Computed values

A thin film exposing the (10-10) face of Li3LaAs2 (roughly 11 Å in thickness, outermost Li sites occupied by Ag) was studied in hybrid DFT (HSE06), where its theoretical bandgap equals 0.6 eV.

Within DFT (PBEsol), tetragonal MnNi6Ga [P4/mmm] is found to have a theoretical bandgap of 0.0 eV.

TaW2SnS8 [Cm] was studied in DFT (LDA), where its theoretical bandgap equals 0.0 eV.

trigonal ScCo2ZnGe2 [P-3m1] was studied in hybrid DFT (HSE06), where its theoretical bandgap equals 0.0 eV.

Within hybrid DFT (HSE06), monoclinic Sc3BiS6 [P21/m] is found to have a theoretical bandgap of 2.4 eV.

tetragonal MnGaSi [I4/mmm] was studied in DFT (PBEsol), where its theoretical bandgap equals 0.0 eV.

the D022 MoNi3(100) surface [I4/mmm] (film thickness 7.1 Å) was studied in HISS, where its theoretical bandgap equals 0.0 eV.

NaLiTiTeO6 [R3] was studied in DFT (LDA), where its theoretical bandgap equals 2.8 eV.

Within hybrid DFT (HSE06), tetragonal CoPtSi [P4/nmm] is found to have a theoretical bandgap of 0.0 eV.

orthorhombic BeHg2S3 [Cmc21] was studied in hybrid DFT (HSE06), where its theoretical bandgap equals 1.9 eV.

the orthorhombic Pd3NiZn2(010) surface [Cmmm] (film thickness 19.0 Å) was studied in hybrid DFT (HSE06), where its theoretical bandgap equals 0.0 eV.

Within HSEsol, the triclinic LiCdBO3(110) surface [P-1] (film thickness 4.4 Å) is found to have a theoretical bandgap of 4.0 eV.

Within DFT (r2SCAN), tetragonal Fr2AsOF5 [I4mm] is found to have a theoretical bandgap of 4.0 eV.

orthorhombic HfNiBi [Pmma] was studied in HSE06+D3(BJ), where its theoretical bandgap equals 0.0 eV.

Mo2Ru3Ni [P-6m2] was studied in hybrid DFT (HSE06), where its theoretical bandgap equals 0.0 eV.

Within HSEsol, the cubic MgScNiCu(110) surface [F-43m] (film thickness 6.6 Å) is found to have a theoretical bandgap of 0.0 eV.